Simulation summary

ordered PbS0.75Se0.25 in Pmmn by r2SCAN meta-GGA → theoretical minimum direct band gap 0.678 eV
Fe2Pd6Ag in C2/m, (100) surface, 8.1 Å film by r2SCAN meta-GGA → net spin moment 0.90 μB/atom
CaLaAgSi3 in Fmmm, neutral La vacancy, 24-atom cell, from the pure elements by r2SCAN+SOC → defect formation energy 3.90 eV
Ta2MoSi2C5 in P3m1, neutral Ta-on-Mo antisite, 40-atom cell, from the pure elements by WC (remark: doubtful: it includes the strain energy of another functional's geometry) → defect formation energy -0.95 eV